Computed values

Task: estimate the RPBE//r2SCAN+rVV10 result for rearranged bare monoclinic ZrO₂(001) after replacement of 5.6 O/nm² with 2 Cl each (1.07 nm² supercell) (remark: a rebuilt layer, which a real surface needn't reach).
Answer: shift of the vacuum level from the unmodified surface, relative to the potential deep in the slab 0.89 eV

Task: estimate the DFT-r2SCAN result for an In atom (bonded to 5 O; 3.83 Å from the defect) at an O vacancy with one H 2.1 Å away (charge -1; as H on metal; the missing O was bonded to 2 Ga and 1 Zn; the metals nearest to the vacant site are Ga at 1.4 Å, Ga at 1.4 Å, Zn at 1.9 Å, Ga at 3.8 Å and In at 3.8 Å) in a-InGaZnO₄ at a low density of 5.24 g/cm³ (remark: not checked against measurements; a learned potential made the glass; metals trap two of the electrons, and in HSE06 such forms are almost never as stable as charge +1; without the cell's charged background, about 0.2 eV higher per unit of positive charge; with the core hole its sign may differ).
Answer: initial-state ΔBE(In 1s) vs. the In mean in the defect-free film -0.08 eV and initial-state In 1s core-level shift (CLS) from the same atom's binding energy in the pristine structure 0.04 eV